With r2SCAN-D4//ωB97X-D3(BJ), we obtain for the O⁻ + PbF⁺ ion-pair channel of gas-phase PbOF under electron impact (remark: not checked against measurements) a thermochemical onset at 0 K of 9.00 eV.

With ωB97M-V//ωB97X-D3(BJ), we obtain for dissociative ionization of gas-phase ZrFCl2 by electron impact to give ZrFCl⁺ + Cl + 2e⁻ (remark: not checked against measurements) a thermochemical onset at 0 K of 12.50 eV.

With PBE0-D3(BJ)//ωB97X-D3(BJ), we obtain for dissociative electron capture by gaseous WBr6 to give WBr5 + Br⁻ (remark: not checked against measurements) a thermochemical onset at 0 K of -1.81 eV.

Calculations on the gas-phase reaction e + CF3I → CF2I + F⁺ + 2e with ωB97M-V//ωB97X-D3(BJ) yield a thermochemical onset at 0 K of 22.60 eV.

Calculations on the gas-phase dipolar dissociation e⁻ + ZnCl2(PH3) → ZnCl2⁻ + PH3⁺ + e⁻ with CCSD(T)//ωB97X-D3(BJ) (remark: not checked against measurements) yield a thermochemical onset at 0 K of 9.18 eV.

Calculations on the gas-phase dissociative electron attachment e⁻ + InH2(NiPr2) → InH2⁻ + NiPr2 with B2GP-PLYP-D3(BJ)//ωB97X-D3(BJ) (remark: not checked against measurements) yield a thermochemical onset at 0 K of 1.45 eV.

With r2SCAN-D4//ωB97X-D3(BJ), we obtain for the gas-phase ion-pair process e⁻ + Ir(NH2)3 → Ir(NH2)2⁺ + NH2⁻ + e⁻ (remark: not checked against measurements; a ground state's spin is unsure) a thermochemical onset at 0 K of 10.75 eV.

With PBE0-D3(BJ)//ωB97X-D3(BJ), we obtain for the gas-phase reaction e + HfCl4(AsH3) → HfCl3(AsH3) + Cl⁺ + 2e (remark: not checked against measurements) a thermochemical onset at 0 K of 18.03 eV.